{"compound": "rhombohedral In4Ge5Se4Br2", "space_group": "R-3m, No. 166", "system": "element: Ge", "method": "r2SCAN, with a core hole", "average Ge 3d5/2 binding energy (core-hole method) [eV]": 29.47, "largest Ge 3d5/2 core-level shift between any two sites [eV]": 2.16}
{"compound": "InGeF6", "space_group": "R-3", "system": "element: Ge", "method": "r2SCAN, with a core hole", "average Ge 3d5/2 binding energy (core-hole method) [eV]": 31.58, "largest Ge 3d5/2 core-level shift between any two sites [eV]": 1.52}